aqueous conversion of [Cd(C2O4)2(H2O)2]²⁻ (distorted octahedral, singlet, ligand bound by 4 carboxyl O) to [Cd(C2O4)2(H2O)]²⁻ (trigonal bipyramidal, singlet, ligand bound by 4 carboxyl O), balanced by liquid water; ligand, in any protonation state: oxalate | PBE0-D3(BJ)/SMD//B3LYP-D4 with no outer waters (remark: not checked against measurements) | standard-state Gibbs free energy change (25 °C) -4.7 kJ mol⁻¹
conversion of adsorbed Hf(CH3)2 and adsorbed hydrogen into adsorbed Hf(CH3) and adsorbed CH4 on Hf/N-terminated HfN(100) | RPBE//rev-vdW-DF2 (remark: only an estimate, as no saddle converged) | activation energy relative to the separately adsorbed reactants 1.05 eV
SiH3CH3 adsorbed on Si/Ti-terminated C54-TiSi2(131) (axes a < b < c) | r²SCAN+rVV10//rev-vdW-DF2 (remark: the same calculation in rev-vdW-DF2 missed its lab check on binding energies) | ΔG_ads (harmonic approximation, 200 °C, 10 Pa) -0.05 eV | ΔG_ads (harmonic approximation, 300 °C, 10 Pa) 0.19 eV | ΔG_ads (harmonic approximation, 400 °C, 10 Pa) 0.44 eV
corundum-type Ga2O3, Ag_i, at the chemical-potential limit giving the lowest formation energy, Δμ(Ag) = 0 eV (elemental reference) | r²SCAN with HSE06 band edges + a hydrogenic model with r²SCAN's band mass (remark: a lower state may be missing; not checked against measurements) | energy of formation for net charge 0 with the electron chemical potential at the VBM 7.63 eV
rutile GeO2, Al_i, charge state +3, free-carrier scattering neglected, directionally averaged | HSE06 (partly with r²SCAN force constants) + T-matrix and Boltzmann transport (remark: the same calculation in r2SCAN missed its lab check on dopants that give free carriers; the defect's scattering is probably a little low) | defect concentration for a 10% reduction in lattice thermal conductivity at room temperature 1.2e+19 cm^-3 | defect concentration for a 50% reduction in lattice thermal conductivity at room temperature 1.8e+20 cm^-3
H-covered Si(111), reaction GeH3(g) + H* → GeH4(g) (abstraction by a radical) at a surface Si atom, in-plane supercell area 1.15 nm² | r²SCAN+rVV10 | TS distance between the Ge and H atoms that become bonded 2.21 Å | transition-state interatomic distance of the Si–H bond broken in the reaction 1.56 Å | lower bound on ν_imag at the transition state 52 cm-1
Al3Sc in No. 221, Cu₃Au-type, simple shear on the (001) plane in the [100] direction, other stress components relaxed | r2SCAN meta-GGA (remark: past the first instability in r2SCAN) | τ_true at shear strain γ = 24.5% 10.9 GPa | τ_true at shear strain γ = 28% 11.5 GPa | τ_true at shear strain γ = 29.8% 11.5 GPa
hydroxylated (-111) surface of monoclinic HfO2 with 2.3 terminal and 2.3 bridging OH groups per nm², Cl atom (bonded to Hf; accepting an H bond from O) of intact adsorbed HfCp2Cl2, adsorbed at an areal density of 0.76/nm² | PBEsol ΔSCF on r²SCAN+rVV10 geometries (remark: not checked against measurements) | core-level Cl 2p3/2 binding-energy shift (relative to Cl bonded to Hf in gaseous HfCp2Cl2) -0.94 eV
Si2ON2 in Cmc21, Mo on Si's site | DD-RSH-CAM (remark: less sure for a partly filled d or f shell; the host's gap may be too wide) | ε(-1/-4) − Ev 6.82 eV | Ec − ε(-1/-4) 1.31 eV
HfO2 in the monoclinic P21/c phase, anion-codoped with N (1.56% of anion sites) and F (1.56% of anion sites), fully relaxed Hf32O62NF supercell | DFT-LDA (remark: not checked against measurements) | E − E_Pca2_1 -52.8 meV per formula unit
Ti2N in No. 136, In diffusion via vacancies, substitutional on the Ti site, paired with a Ti vacancy, chemical potentials limited by the elemental phases or spontaneous vacancy formation, competing compounds neglected | RPBE on r²SCAN geometries (remark: the same calculation in r2SCAN missed its lab check; diffusion in real samples may be far faster) | activation energy for diffusion including vacancy formation in the titanium-rich limit 4.70 eV | activation energy for diffusion including vacancy formation in the nitrogen-rich limit 2.93 eV
WC in No. 187, copper atoms randomly occupying tungsten lattice sites, concentration 6% on the tungsten sublattice, 2.9 per 100 sites overall | GGA-PBEsol | r.m.s. atomic displacement √⟨u²⟩ relative to the lattice sites 0.04 Å | largest principal lattice strain in any cell vs. the perfect crystal at the same volume (±2 points) 0.3 %
the aqueous conversion of [Ge(C3H2O4)2(OH)(H2O)]⁻ (octahedral, singlet, ligand bound by 4 carboxyl O) to [Ge(C3H2O4)2(OH)]⁻ (trigonal bipyramidal, singlet, ligand bound by 4 carboxyl O), balanced by liquid water; ligand, in any protonation state: malonate | ωB97M-V/SMD//B3LYP-D4 with no outer waters (remark: not checked against measurements) | standard-state Gibbs free energy change (25 °C) 8.0 kJ mol⁻¹
entrance-channel complex for gas-phase formation of Hf(SiF2I)I3 from HfI4 and SiF2 by insertion, 2S+1 = 1 | ωB97X-D3(BJ) | entropy minus the summed entropies of the isolated reactants, all at 1 bar and 298 K -144.4 J/(mol K) | d(Hf–F) of the additional bond between the reactants 2.22 Å | bond order (Mayer) of the additional Hf···F bonding interaction between the reactants 0.32 | sum of Hirshfeld charges on the atoms of the first reactant 0.05 e
MoSi2 in No. 139, one P atom captured by the Mo monovacancy, P coordinated by 7 Si and 1 Mo, vacancy formation energy included, P referenced to P2 gas and removed Mo to elemental Mo | r²SCAN+rVV10 on rescaled r²SCAN geometries (remark: not checked against measurements; vacancy energies converge slowly with the cell's size in this crystal) | solution energy without ZPE correction 4.77 eV | solution energy with zero-point vibrational energy (ZPVE) evaluated at the r2SCAN level 4.80 eV
a-Zr2Al2O7, reaction Zr-O + NH3 → Zr-NH2 + H-O of one molecule with one Zr-O bond, attack at the Zr of one ZrO8 unit, on a typical 2.17 Å bond whose leaving O is linked to 1 Al and 2 Zr at 97° and 112° to it | rev-vdW-DF2 on r²SCAN+rVV10 geometries (remark: barely checked against measurements; a learned potential made the glass; other bonds change too; probably about 0.2 eV too low, to judge by coupled cluster on molecules; the search is unsure in glasses with a metal; includes the molecule's move from another atom, where it may react more easily; the attacked bond doesn't fully break) | activation energy relative to the molecule's lowest-energy state next to the bond 2.41 eV